Simulation summary

When Ni2In-type CoMnSi is calculated with DFT (r2SCAN), the g(EF) is 0.41 per eV per atom.